Simulation summary

When a neutral Zr-on-Hf antisite in trigonal ordered Hf0.5Zr0.5SeTe (space group P3m1, #156) (supercell of 24 atoms) is calculated with PBE+D3(BJ), the density of states within about 0.4 eV of the Fermi energy is 0.247 states/eV per atom. We ran DFT (PBE) on C substituting for N (next to 3 Nb and 3 Ta) in TaNb2V3N6 (space group P-6m2) (16.7% C) and found that its density of states within about 0.4 eV of the Fermi energy is 0.335 states/eV per atom. When a C-for-N substitution in hexagonal TiMoN2 (space group P-6m2, #187) (doped with 5.56% carbon and biaxially strained by +0.8% in the (0001) plane) is calculated with DFT (PBE), the density of states within about 0.4 eV of the Fermi energy is 0.364 states/eV per atom. When orthorhombic GaSbSTe2 (space group Imm2, #44) is calculated with DFT (PBEsol), the density of states within about 0.4 eV of the Fermi energy is 0.352 states/eV per atom. When trigonal GeSi3C3Sn (space group P3m1, #156) is calculated with TPSS, the density of states within about 0.4 eV of the Fermi energy is 0.127 states/eV per atom. We ran DFT (r2SCAN) on monoclinic MgHfRe2Fe2 (space group Pm, #6) and found that its density of states within about 0.4 eV of the Fermi energy is 0.690 states/eV per atom, its DOS spin polarization near E_F is 8.10 % and its largest local spin magnetic moment μ_spin is 2.225 μB. When a Ta-for-Hf substitution in D023 HfAl3 (space group I4/mmm, #139) (25% Ta substitution) is calculated with DFT (PBEsol), the density of states within about 0.4 eV of the Fermi energy is 0.325 states/eV per atom. When Ce substituting for La in LaB4C2 (space group Amm2) (1 in 4) is calculated with DFT (PBE) (remark: doubtful), the density of states within about 0.4 eV of the Fermi energy is 0.401 states/eV per atom. We ran DFT (r2SCAN) on a Si-for-C substitution in trigonal TaWC (space group P3m1, #156) (site fraction 1/9) and found that its density of states within about 0.4 eV of the Fermi energy is 0.340 states/eV per atom. We ran DFT (r2SCAN) on hexagonal V2WTa3C6 (space group P-6, #174) and found that its density of states within about 0.4 eV of the Fermi energy is 0.434 states/eV per atom. When a Sc-for-Ta substitution in trigonal ZrTa2C3 (space group P-3m1, #164) (site fraction 1/8) is calculated with optB88-vdW, the density of states within about 0.4 eV of the Fermi energy is 0.262 states/eV per atom. We ran GFN1-xTB (tight binding) on a B-for-C substitution in monoclinic Si3C (space group C2/m, #12) (25% B substitution) and found that its density of states within about 0.4 eV of the Fermi energy is 0.179 states/eV per atom.